{"compound": "Fr₂RbLuF₆", "space_group": "Fm3̄m", "method": "DFT (r2SCAN)", "volume [Å³/atom]": 22.3}
{"compound": "La4SnPbGe4", "space_group": "P4/m", "method": "DFT-PBEsol", "volume [Å³/atom]": 25.8}
{"compound": "Rb₂PdSe₂", "space_group": "Immm", "method": "r²SCAN+SOC", "volume [Å³/atom]": 29.6}
{"compound": "Hf₂NiC", "space_group": "Cmcm", "method": "PET-OMat-S (machine-learned potential)", "volume [Å³/atom]": 14.5}